Calculated properties

AgCuZnGeTe4 [I-4] by r²SCAN+rVV10 => elastic constant C16 -0.5 GPa
Cu2ZnSnSe3S [Cm] by DFT (r2SCAN) => elastic constant C11 110 GPa, elastic constant C12 33.2 GPa, elastic constant C13 55.7 GPa, elastic constant C22 115 GPa, elastic constant C23 55.5 GPa, elastic constant C33 90.6 GPa